DFT results

PrFe2B2 in #139 was studied in r2SCAN+rVV10 (remark: 4f moments left out), where its maximum local magnetic moment equals 1.60 μ_B, its net magnetization equals 0.47 T, its magnitude of the spin polarization at the Fermi level equals 48 % and its energy by which FM order is favored over the best competing order equals 5 meV per magnetic atom.